| compound | symmetry | method | result |
|---|---|---|---|
| Sc4Co3Ni | P4/mmm, #123 | r²SCAN | saturation magnetisation μ_0M_s 0.13 T; spin polarization at the Fermi level 48 % |
| Fr2TlScCl6 | Fm-3m, #225 | r2SCAN+rVV10 | E_hull 8 meV per atom; ρ_calc 4.55 g cm⁻³; SOC-corrected formation energy -2.209 eV per atom |
| Pb2CdO2I2 | C2/m, #12 | r2SCAN shifted to the HSE06 gap + SOC | photon energy hν at the 1 per micron onset of direct absorption 3.01 eV; calculated energy difference ΔE (absorption onset minus band gap) 0.24 eV; photon energy hν at the 10 per micron onset of direct absorption 3.45 eV; direct contribution to the absorption coefficient at 589 nm 0.00 per μm; ideal solar cell efficiency for a 0.5 μm thick absorber with direct absorption only 4.2 % |
| Cr2GeN | R-3m | r²SCAN | average Bader volume per Cr atom 9.6 Å³; average Bader volume per Ge atom 18.4 Å³; average Bader volume per N atom 10.1 Å³ |
| Zr8C2N3 | C2/m, #12 | r²SCAN | imaginary part of the dielectric constant due to interband transitions at 3 eV 11; imaginary part of the dielectric constant due to interband transitions at 5 eV 8.1 |
| VCr2 | I4/mmm | r²SCAN | volume 12.8 Å³ per atom |
| Sr2ScMoO6 | P-1 | r2SCAN+U | conduction-band effective mass 1.00 mₑ |
| Ba2Cu3Au | Fmmm, #69 | r²SCAN | C_abs/V of a small sphere in water (400–700 nm) 23 μm²/μm³; C_abs/V of a small sphere in water (700–1350 nm) 8.2 μm²/μm³ |